formula, symmetry, method, d_NN(Ta–S) [Å], d_NN(Sc–S) [Å], d_NN(Sr–S) [Å]
Sr2ScTaS6, P21/c, r²SCAN, 2.43, 2.54, 2.97